Formula & Symmetry & Case & Functional & Remark & Result \\
\hline
monoclinic HfZrSnO5 & P21/c & - & r2SCAN+rVV10 & - & calculated smallest valence-to-conduction band separation at the same k-point 2.59 eV \\
monoclinic MgBe2H6 & C2/c & - & r2SCAN & - & calculated density 0.99 g/cm^3; atomization energy per atom 2.73 eV per atom \\
tetragonal Nb3C3Sb & P4/mmm & - & r2SCAN & - & magnetic moment 0.0 Bohr magnetons per atom \\
tetragonal Fe6GaGe & P4/mmm & - & r2SCAN & - & magnetic moment 1.9 Bohr magnetons per atom \\
cubic NiBe3P2 & Pn-3m & - & r2SCAN & - & magnetic moment 0.0 Bohr magnetons per atom \\
orthorhombic HfZr2N4 & Pnma & - & r2SCAN & - & calculated VBM–CBM gap 1.4 eV \\
tetragonal CrCo7Ga16 & P4/mmm & - & r2SCAN & - & formation energy from the elements -0.1 eV per atom \\
orthorhombic NdTiTe3 & Pnma & - & r2SCAN+rVV10 & 4f moments left out & maximum atomic magnetic moment μ_max 0.90 Bohr magnetons; magnetisation μ0M 0.08 T; unsigned degree of spin polarisation at EF 100 %; FM stabilisation energy against the most favourable competing order 8 meV per magnetic atom \\
orthorhombic AgAsS & Pnma & - & r2SCAN+rVV10 & - & calculated density 5.18 g/cm^3; decomposition energy ΔEd (compound minus competing phases) 30 meV atom⁻¹; atomization energy per atom 3.20 eV per atom \\
rhombohedral NaNi2In3O7 & R-3m & - & r2SCAN+U & - & magnetic moment 0.0 Bohr magnetons per atom \\
tetragonal TaMn3Pd12 & P4/mmm & - & r2SCAN & - & formation energy from the elements -0.4 eV per atom \\
monoclinic MnScO3 & Cc & - & r2SCAN & - & formation energy from the elements -2.9 eV per atom \\
tetragonal Sr2AuGaS4 & P42/mmc & spin polarization neglected & r2SCAN & - & calculated density 4.47 g/cm^3; atomization energy per atom 4.20 eV per atom \\
BaFeSn & P-1 & - & r2SCAN & - & V/N 30 Å3/atom \\
NbSeO4F & Pmm2 & - & r2SCAN+rVV10 & - & V/N 15 Å3/atom \\
tetragonal Fe5Si2S & I4/mmm & - & r2SCAN & - & V/N 13 Å3/atom \\